First-principles data

Crystal  Space group  Case  Functional  Remark  Result
hexagonal SiC  P6_3mc  interstitial H at the core of the basal 90° Shockley partial dislocation with C core atoms, 4H polytype, Burgers vector 1/3⟨1-100⟩, line along ⟨11-20⟩, glide plane (0001), core structure: glide set, with the single-period reconstruction, one defect per 12.3 Å of line  DFT (r2SCAN)  this method missed its lab check in Si; the clean core has a lower form, which was corrected for  binding energy to the dislocation (positive = attractive) for a mid-gap Fermi level, charge state 0 at the core and +1 in the bulk 2.27 eV; defect–dislocation interaction energy at defect charge q = 0, with attraction counted as positive 2.85 eV; defect–dislocation interaction energy at defect charge q = -1, with attraction counted as positive 2.01 eV
cubic Si  Fd-3m  Co dopant on the Si lattice site at the positive (interstitial) Frank partial, Burgers vector 1/3⟨111⟩, line along ⟨110⟩, fault plane (111), core structure: 5/7 ring, with every atom fourfold, one defect per 15.4 Å of line  DFT (r2SCAN)  this method missed its lab check  binding energy to the dislocation (positive = attractive) at a Fermi level 0.16 eV above the VBM 1.50 eV; binding energy to the dislocation (positive = attractive) at a Fermi level 0.42 eV above the VBM 1.47 eV
Mo  Im-3m  Al on Mo's site at the ⟨100⟩ edge dislocation, Burgers vector ⟨100⟩, line along ⟨011⟩, glide plane (011), one defect per 8.9 Å of line  r2SCAN on PBEsol geometries  this method missed its lab check in other metals  dislocation binding energy Eb (Eb > 0 means attraction) 0.87 eV
cubic GaAs  F-43m  Ga-site Zn in the core of the 30° Ga-core Shockley partial, Burgers vector 1/6⟨112⟩, line along ⟨110⟩, glide plane (111), core structure: glide set, with its core atoms paired along the line, one defect per 16.0 Å of line  HSE06 on r2SCAN geometries  the same calculation in r2SCAN missed its lab check in Si; includes the potential of a charged line, which depends on the cell  binding energy to the dislocation (positive = attractive) for a mid-gap Fermi level, charge state +1 at the core and -1 in the bulk 0.30 eV; defect–dislocation interaction energy at defect charge q = -1, with attraction counted as positive 0.02 eV
cubic Cu  Fm-3m  interstitial C at the dislocation whose line lies at 60° to its 1/2⟨110⟩ Burgers vector, b = 1/2⟨110⟩, line direction ⟨110⟩, slip plane (111), defect spacing of 7.6 Å along the line  DFT-PBEsol  the same calculation in r2SCAN missed its lab check  dislocation binding energy Eb (Eb > 0 means attraction) 0.43 eV
GaN  P63mc  Ga vacancy at the threading screw (c-type) dislocation, Burgers vector [0001], line along [0001], lowest core structure found, one defect per 10.4 Å of line  HSE06 on r2SCAN geometries  the same calculation in r2SCAN missed its lab check in Si  binding energy to the dislocation (positive = attractive) for a mid-gap Fermi level, charge state +1 at the core and -1 in the bulk 6.86 eV; defect–dislocation interaction energy at defect charge q = +1, with attraction counted as positive 7.88 eV; defect–dislocation interaction energy at defect charge q = 0, with attraction counted as positive 6.77 eV; defect–dislocation interaction energy at defect charge q = -1, with attraction counted as positive 6.13 eV
Ge  Fd-3m  Al on Ge's site at the 90° Shockley partial, Burgers vector 1/6⟨112⟩, line along ⟨110⟩, glide plane (111), core structure: glide set, with the double-period reconstruction, one defect per 16.1 Å of line  DFT (r2SCAN)  this method missed its lab check in Si  defect–dislocation interaction energy at defect charge q = -1, with attraction counted as positive 0.32 eV